DFT results

[hybrid DFT (HSE06)] monoclinic HfO2 (P21/c), Zr on Hf's site next to a vacancy of O, charge -1, spin 1/2, on the O site with 4 Hf at a mean 2.20 Å, about C1 symmetry, nucleus: Hf with 7 O at 2.05 to 2.26 Å, 3.41 Å from the atom with the most spin (remark: hardly checked against measurements for such a metal; the orbital term is left out, and may be large; the isotropic part lacks core polarization): ¹⁷⁷Hf principal hyperfine coupling constant (smallest in magnitude) = 7.39 MHz, intermediate-magnitude principal value of the ¹⁷⁷Hf hyperfine tensor = 7.78 MHz, ¹⁷⁷Hf HFC principal value Aii (greatest in magnitude) = 8.11 MHz